Calculated properties

bare (010) surface of NiSi (space group Pnma, b < a and b < c), surface Ni atom (bonded to 4 Si, and to Br of the adsorbate; 0.2 Å above the adsorbate-free surface's top heavy atom) beside intact adsorbed SiBr4, areal coverage of 0.89 per square nanometer / RPBE ΔSCF on r2SCAN+rVV10 geometries (remark: its lab check passed, but had no case like this; the thin slab distorts; the surface is metastable, as it has a lower form; its calibration, in a metal, may not carry over; at best metastable, as a reacted form is lower) / Fermi-referenced Ni 2p3/2 XPS binding energy calibrated to a single measured peak: 852.87 eV